First-principles data

Task: estimate the r²SCAN result for Pd2OCl2 (I4_1/amd).
Answer: net magnetization 0.00 μB per atom

Q: What does r2SCANh give for YIn(AsO4)2 (I-4m2)?
A: The net magnetization is 0.00 μB per atom.

Q: What does GGA-PBE give for TbOs2SiB (I4mm) (remark: 4f moments left out)?
A: The net magnetization is 0.00 μB per atom.

Task: estimate the GGA-PBE result for La6AsTe2 (P-62m).
Answer: net magnetization 0.00 μB per atom

As measured, Fe2CoGa (L2_1, Fm-3m) has a saturation moment per atom of 1.27 μB.
Q: What does r²SCAN give for Fe2CoGa (P4/mmm)?
A: The net magnetization is 1.72 μB per atom.

Task: estimate the r²SCAN result for Cs2CuP (Cmcm).
Answer: net magnetization 0.00 μB per atom

Q: What does GGA-PBE give for VMnNi2Sb2 (P-4m2)?
A: The net magnetization is 1.00 μB per atom.

Q: What does r²SCAN give for Na4Sn5Bi3 (R3m)?
A: The net magnetization is 0.00 μB per atom.

Task: estimate the r²SCAN result for CsBaF3 (Cmcm).
Answer: net magnetization 0.00 μB per atom

Q: What does r2SCAN+U give for CeGdSc2O6 (Pmc2_1) (remark: the magnetic order is undecided)?
A: The net magnetization is 0.00 μB per atom.

Task: estimate the r2SCAN+rVV10 result for Ge2SiO6 (Cm).
Answer: net magnetization 0.00 μB per atom

Q: What does r²SCAN give for Li2MnClF4 (C2/m)?
A: The net magnetization is 0.00 μB per atom.

Q: What does r²SCAN give for Zr2Os3Al (P63/mmc)?
A: The net magnetization is 0.25 μB per atom.

Task: estimate the HSE result for Li5ON (R3m).
Answer: net magnetization 0.00 μB per atom

Task: estimate the GGA-PBE result for Tl2TeCl6 (Fm-3m).
Answer: net magnetization 0.00 μB per atom

Q: What does r²SCAN give for NiSiTe (P2_1/c)?
A: The net magnetization is 0.00 μB per atom.

Q: What does r2SCAN+U give for K3FeO5 (I4/mcm)?
A: The net magnetization is 0.33 μB per atom.

Q: What does r²SCAN give for Li3P (Fm-3m)?
A: The net magnetization is 0.00 μB per atom.

Q: What does r²SCAN give for Pd7TlB (F-43m)?
A: The net magnetization is 0.00 μB per atom.

Task: estimate the r²SCAN result for YCuAl2 (Cmcm).
Answer: net magnetization 0.00 μB per atom

Task: estimate the GGA-PBE result for Li4OI2 (P4/mmm).
Answer: net magnetization 0.00 μB per atom

Q: What does r2SCAN+D4 give for SbTe4SI3 (P2_1/m)?
A: The net magnetization is 0.00 μB per atom.

Q: What does GGA-PBE give for YAlHfO5 (C2/c)?
A: The net magnetization is 0.00 μB per atom.

Q: What does r²SCAN give for Ni6InSn (P-6m2) (remark: the magnetic order is undecided)?
A: The net magnetization is 0.06 μB per atom.